formula & symmetry & theory & remark & net spin moment [μB per atom] \\
\hline
FeMnSi₂ & Fm3̄m, no. 225 & r²SCAN & - & 0.1 \\
NaAlSe2 & I4/mcm & r²SCAN+rVV10 & - & 0.0 \\
F₃O₃TcZn & R3, no. 146 & r²SCAN+rVV10 & - & 0.0 \\
B₈BiHf₄Ta₂Tl & Imm2, no. 44 & r²SCAN & - & 0.0 \\
Ag3TaTe2Se2 & Cmm2 & r²SCAN & - & 0.0 \\
Cu₃HfO₁₁Ta₃ & R3̄c, no. 167 & r²SCAN+U & - & 0.0 \\
tetragonal thallium(I) fluoride & P4/nmm, no. 129 & r²SCAN & - & 0.0 \\
Li2Sr3B26 & Pbam & r²SCAN & - & 0.0 \\
LiPV & P4/nmm, no. 129 & r²SCAN & - & 0.0 \\
Sr6Pb7Mn13O39 & P1 & HSE & the magnetic order is undecided & 0.0 \\
ZrCl2 & P63/mmc & HSE06+D3 & - & 0.0 \\
CdCu₂O₄Ti & I4̄2m, no. 121 & r²SCAN & - & 0.0 \\